At the r²SCAN level, an O atom (bonded to 4 In; 2.43 Å from the defect) at an O vacancy (charge +2; the missing O was bonded to 3 In and 1 Zn; nearest metals In at 2.1 Å, Zn at 2.2 Å, In at 2.4 Å, In at 2.9 Å and Ga at 3.0 Å) in amorphous InGaZnO4 (remark: such values missed their lab check; a learned potential made the glass) shows a ¹⁷O QCC (C_Q) of -2.42 MHz and a η (EFG) of 0.60.